Simulation summary

[HSE06] ScNiZnAl (F-43m): volume = 14.8 A^3/atom
[PET-OMat-S (machine-learned potential)] Zn4Ru2Y3 (C2/m, No. 12), biaxially strained by +3% in the (001) plane, cell otherwise fixed: strain-induced change in total energy = 19.08 meV atom⁻¹, half-trace of the in-plane stress tensor (compression negative) = 4.787 GPa
[PBEsol] Ga2AsTe (P63/mmc, No. 194): volume = 21.3 A^3/atom
[HSE06+D3] boron iodide (BI3) (P63/m, No. 176), under 8 GPa pressure: volume change = -38.06 %
[r2SCAN] Y4TiSb5 (I4/m): E_form = -1.15 eV atom⁻¹
[PBEsol+SOC] VCsSb (P4/nmm, No. 129): calculated band gap = 0.00 eV
[vdW-DF2] Pb4AsSbBr2 (P2/m, No. 10): E_form = -0.54 eV atom⁻¹
[r2SCAN] TiVPd10 (C2/m): magnetic moment per atom = 0.14 Bohr magnetons per atom
[PBEsol+DMFT] FeCo3Ni3 (I4mm): long-time d-shell moment in the paramagnet (maximum over sites) = 1.859 Bohr magnetons, largest instantaneous d-shell magnetic moment = 2.421 Bohr magnetons
[r2SCAN] Sc2MnIr2NiAl2 (P-4m2) (remark: doubtful; without LO-TO splitting): ω_max(Γ) = 335 cm⁻¹
[r2SCAN] AgCS3 (R-3c, No. 167): volume = 19.1 A^3/atom
[WC] Zn4CdS3Se2 (I-4m2, No. 119): calculated smallest valence-to-conduction band gap at the same k-point = 1.242 eV
[SG4] SnPb4Se5 (R-3m, No. 166), under 1.5 GPa pressure: volume = 27.0 A^3/atom
[LDA] pentafluorophenylsilver (AgC6F5) (Cmcm, No. 63): calculated smallest valence-to-conduction band gap at the same k-point = 3.275 eV
[r2SCAN+D3(BJ)] C10F8N2 (P21/c, No. 14): E_form = -0.67 eV atom⁻¹
[PET-OMat-S (machine-learned potential)] W2Hf2C3 (C2/m): bulk elastic modulus = 231 GPa